DFT results

Within RPBE//rev-vdW-DF2, the surface reaction H₂O(ad) → OH(ad) + H(ad) on ethylbenzene-modified Ru(0001) (1.3 molecules nm⁻²) (1.59 nm² cell, PhEt: ethylbenzene) (remark: the clean surface's cell may differ in width) is found to have a transition-state energy relative to that on the clean surface, both referenced to the gas phase of -0.09 eV.